Compound & Space group & System & Method & Average DOS within approximately ±0.4 eV of the Fermi level [states/eV per atom] \\
\hline
Mg3RhPt2 & P-3m1 & neutral Pt-on-Mg antisite (next to 7 Pt and 1 Rh), 48-atom cell & DFT-HSE06 & 0.213 \\
Au12CuIn3 & P4/mmm & Pb substituting for In (site 1 of 2), 1 in 6 & DFT-HSE06 & 0.274 \\